Calculated properties

Q: What does r²SCAN+rVV10 shifted to the HSE06 gap give for Rb2CuMgCl5 (Cmc21)?
A: The refractive index in the long-wavelength limit is 1.67, the ε_∞ is 2.78, the index of refraction at 589 nm is 1.69, the long-wavelength Δn is 0.022, the birefringence at 589 nm is 0.025 and the ν_d is 45.

Q: What does r2SCAN give for HfPd5Pt6 (P2/m)?
A: The worst-axis resistivity scaling figure of merit ρ_0 × λ is 10.3 ×10⁻¹⁶ Ω m².